According to r2SCAN, Sr7ZrB6O18 in #148 has a bulk elastic modulus of 44 GPa.